cubic perovskite cesium lead bromide (at 4.5 GPa) was studied in LDA, where its me* equals 0.14 mₑ.
Within GLLB-SC, CdZn₃O₄ (space group P4̄3m) is found to have a me* of 0.19 mₑ.
SrBaTi₂O₆ (space group P4/mmm) was studied in r²SCAN+D3(BJ), where its me* equals 0.62 mₑ.
BN (boron nitride) (space group Fmm2) (-2% axial strain in the [010] direction) was studied in r²SCAN+rVV10, where its me* equals 0.45 mₑ.
Within LDA, CdZn3S3Se (space group Cm) is found to have a me* of 0.12 mₑ.
Within r²SCAN+D3(BJ)-ATM, B₆N₅P (space group Cm) (+2% biaxial strain parallel to (010)) is found to have a me* of 0.47 mₑ.
Within PBEsol, chalcopyrite zinc silicon arsenide (lattice parameters set to ZnGeAs₂ values) is found to have a me* of 0.05 mₑ.
Within MS2, a sheet of ZrSSe (on the lattice of SnSSe) is found to have a me* of 0.47 mₑ.
matlockite-type BaFCl (space group P4/nmm) was studied in PBE, where its me* equals 0.57 mₑ.
Within LAK, Al₄HfTiO₁₀ (space group Amm2) (-2.4% biaxial strain parallel to (001)) is found to have a me* of 4.85 mₑ.
Within LAK, ScInO3 (space group R3c) (remark: doubtful) is found to have a me* of 0.40 mₑ.
Within PBEsol, rock-salt LiCl (space group Fm-3m) (+1.6% biaxial strain in the (110) plane) is found to have a me* of 0.46 mₑ.
Within RPBE, K₂TaNbO₆ (space group R3m) (+4.5% biaxial (0001) strain at constant perpendicular cell length) is found to have a me* of 1.71 mₑ.
BaPbSn2O6 (space group Amm2) (+1% biaxial strain in the (001) plane) was studied in PBE+D3(BJ), where its me* equals 0.23 mₑ.
Ga3AlS6 (space group Cm) was studied in RPBE+D3, where its me* equals 0.19 mₑ.
BaSr₂Sn₃O₉ (space group P3̄m1) was studied in PBE, where its me* equals 0.16 mₑ.